According to DFT-r2SCAN, Zr6CO2 in P-31m has an average Bader charge of Zr of 0.89 e, an average Bader charge of C of -2.32 e and an average Bader charge of O of -1.51 e. According to DFT-r2SCAN, Sc3Cu8In in P3m1 (remark: metallic, and in good metals electrons carry most of the heat) has a K/μ of 2.46, a longitudinal sound velocity of 5.08 km/s, a transverse acoustic velocity of 2.61 km/s, an average sound velocity of 2.92 km/s, a T_D of 355 K and a glass limit of κ_lat of 0.96 W m⁻¹ K⁻¹. According to r2SCAN shifted to the HSE06 gap, CsCdScO₃ in Cmcm has a lowest photon energy with direct absorption coefficient α_dir ≥ 1 μm⁻¹ of 4.66 eV, a computed onset–gap separation (E_onset − E_gap) of 0.67 eV, a lowest photon energy with direct absorption coefficient α_dir ≥ 10 μm⁻¹ of 5.30 eV, an α at 589 nm (direct transitions only) of 0.00 per μm and a photovoltaic efficiency limit of a 0.5 μm film from direct optical transitions of 0.0 %. According to DFT-r2SCAN, LaRh₃Zn₂ in P6/mmm has a C11 of 222 GPa, a C12 of 104 GPa, a C13 of 101 GPa, a C33 of 266 GPa and a C44 of 57.6 GPa.